DFT results

ReVTe₄, sheet by LDA → ionization potential 4.94 eV